Computed values

Si3Sn (P-4m2), -0.8% biaxial strain in the (001) plane by GFN1-xTB (tight binding) => lowest optical phonon at the zone centre (negative if imaginary) 71.64 cm⁻¹
A15 trivanadium silicide by DFT-r2SCAN => lowest optical phonon at the zone centre (negative if imaginary) 84.10 cm⁻¹